β-Si3N4(0001) slab capped with 6.0 NH2/nm² and 6.0 NH/nm², etch step (*N)2SiF2 + MeOH(g) → (*N)SiF2(OCH3) + *NH (MeOH breaking the Si-N back bond; once the site has reacted with 1 HF; the site also has a dative bond to *NH2), 1.50 nm² cell; HSE06-D3(BJ)//r2SCAN+rVV10 (remark: not checked against measurements; other bonds change too); energy of the product state with respect to the non-interacting reactants -0.97 eV; energy change on forming the product from the separated reactants at the most favourable site identified -0.97 eV
gas-phase reaction [AlH2(NEt2)]2 → 2 AlH2(NEt2); ωB97M-V//PBE0-D3(BJ) (remark: not checked against measurements); dissociation enthalpy at 298 K 238.0 kJ/mol; ΔG_rxn at 298 K and 1 bar 173 kJ/mol; ΔG_rxn at 500 K and 1 bar 129 kJ/mol; ΔG_rxn at 700 K and 1 bar 86 kJ/mol
Si0.5Ge0.5(100)-(2×1), with one H on each dimer atom versus amorphous HfO2 with 6.7 OH per nm², initial uptake of tetrakis(dimethylamido)hafnium after the inhibitor butanethiol (100 Pa; a full layer wherever it stays), precursor at 10 Pa; transition-state theory on ωB97M-V//r2SCAN+rVV10 (no better than guessing on published processes) (remark: r2SCAN+rVV10 missed its lab check on sticking probabilities; first steps on ideal surfaces, not a film's selectivity; one patch of a glass that a learned potential made; this approach missed its lab check on selectivity; uptake on H-terminated SiGe may be too low; uptake on HfO2 may be too low); log10 of the uptake rate on H-terminated SiGe over that on HfO2 (150 °C) -3.4
amorphous In-Ga oxide (In:Ga = 3:1), O atom (bonded to 3 In and 1 Ga; to 2 In and 1 Ga without the defect; 3.21 Å from the defect) at an O vacancy holding one H (charge -1; as H on metal; the missing O was bonded to 2 In and 1 Ga; nearest metals In at 2.0 Å, In at 2.0 Å, In at 3.4 Å, In at 3.4 Å and In at 3.5 Å); LAK on r2SCAN geometries (remark: such values missed their lab check; a learned potential made the glass; metals trap two of the electrons, and in HSE06 such forms are almost never as stable as charge +1); nuclear quadrupole coupling constant C_Q of ¹⁷O -2.48 MHz
SiH(NMe2)3 adsorbed on bare Ti(0001), coverage 0.84 per nm², intact; r2SCAN+rVV10 (remark: the slab's magnetism is unchecked; the slab's magnetism is probably much exaggerated; at best metastable, as a reacted form is lower in r2SCAN+rVV10; some Bader basins are ill defined); Bader net charge on the adsorbed molecule or its fragments -0.33 e
wurtzite AlN [P63mc], Be on Al's site next to a vacancy of Al, net spin 2 μB at charge +2 and 1 μB at charge +1; r2SCAN (remark: the same atoms are lower as another defect; such barriers missed their lab check, and real ones can be far lower); hole capture barrier Eb (classical, CCD, initial charge state q = +1) 0.04 eV; Eb (Marcus), hole capture, q = +1 0.04 eV
amorphous multicomponent oxide with In, Ga and Zn cations in a mole ratio of 2:3:1, O atom (bonded to 1 In and 2 Ga; 1.77 Å from the defect) at interstitial H (charge -1; as a hydroxyl; nearest metals Ga at 2.4 Å, In at 2.6 Å, Ga at 2.6 Å, In at 3.0 Å and Zn at 3.1 Å); LAK on r2SCAN geometries (remark: such values missed their lab check; a learned potential made the glass; metals trap two of the electrons, and in HSE06 such forms are almost never as stable as charge +1); nuclear quadrupole coupling constant C_Q of ¹⁷O -3.07 MHz
gas-phase dissociation WCp2H2 → WCpH2 + Cp; ωB97M-V//ωB97X-D3(BJ) (remark: not checked against measurements; a ground state's spin is unsure); bond strength (BDE, 0 K) 5.37 eV